r2SCAN meta-GGA predicts that W2BaTeO9 in P21 (remark: signs depend on the cell's orientation) has a second-harmonic coefficient (d23) of -1.94 pm/V, a second-harmonic coefficient (d14) of 1.27 pm/V, a second-harmonic coefficient (d22) of -0.95 pm/V and a second-harmonic coefficient (d16) of 0.47 pm/V.